DFT results

Ti4SiN2 (space group Cmcm) by r2SCAN → ratio of the second-largest to the largest principal plasma energy 0.75, α_sol (flat surface) 43 %, visible light transmittance of a film 10 nm thick 28 %, plasmonic figure of merit −ε′/ε″ at 633 nm 0.09, R(633 nm) 55 %, reflectance contrast between polarisations at 633 nm 3 points
SrCaSn (space group Pnma) by the Wannier-Mott model (on r²SCAN's masses and permittivity) (remark: by the Wannier-Mott model) → calculated binding energy of the exciton associated with the optical gap 0.01 eV
La3ScO6 (space group R-3, no. 148) by HSE06 → average volume per atom 16 Å³ per atom
cation-ordered orthorhombic zinc titanium nitride by an independent-particle absorption spectrum (r²SCAN, shifted to HSE06's gap) → calculated absorption onset offset E_onset − E_g 0.45 eV, Δn at 589 nm 0.071, index of refraction at 589 nm 2.69
KCuZrS3 (space group Cmcm, no. 63) by derived from AMSET without the carriers' screening of phonons (r²SCAN's bands fitted to HSE06's, with spin-orbit coupling), and from the phonons' Boltzmann equation (r²SCAN) → ZT_max (p-type, T = 600 K, κ_ph scaled from 300 K) 0.158
tau-MnAl (space group P4/mmm) by r2SCAN → magnetization M 0.0 μB/atom
Ag3SnTe4 (space group I-42m, no. 121) by r²SCAN+rVV10 → D_calc 6.16 g/cm^3, ΔE vs. competing phases 45 meV per atom, atomisation energy per atom 2.96 eV atom⁻¹, density of states at the Fermi level 0.52 per eV per atom
LuSn2 (space group Cmcm) by r2SCAN → formation energy per atom -0.5 eV atom⁻¹
ordered Mg0.8Zn0.2O (space group C2/m, no. 12), temperature: 300 by PBEsol → largest eigenvalue of the κ_l tensor at room temperature (Peierls–Boltzmann equation, DFT-PBEsol) 18.33 W/m·K, average lattice thermal conductivity of the isotopically pure crystal at room temperature (BTE, PBEsol) 14.62 W/m·K, proportion of heat-carrying phonon scattering caused by 4-phonon interactions at room temperature (Peierls-Boltzmann equation, DFT-PBEsol) 9.2 %, thermal-conductivity-weighted median phonon mean free path Λ_50 at room temperature (Boltzmann transport, PBEsol) 43.1 nm, lattice thermal conductivity along the a axis at room temperature from the Boltzmann transport equation with the PBEsol functional 13.74 W/m·K, κ_ph,b (300 K, PBEsol BTE) 18.33 W/m·K
CrHf2O6 (space group P-1, no. 2) by r²SCAN+U → mean free path at which the normalized cumulative κ_ph reaches 0.5 at room temperature in r²SCAN+U BTE calculations 40.5 nm, four-phonon contribution to the total scattering rate of heat-carrying phonons at room temperature (BTE, r2SCAN+U) 2.4 %
Zr3Cu4Si4 (space group Immm) by phonons alone in r²SCAN, at 300 K → electron MFP at room temperature from r²SCAN 4.6 nm
La3B2N3 (space group P2/m, no. 10) by r2SCAN → magnetization M 0.0 μB/atom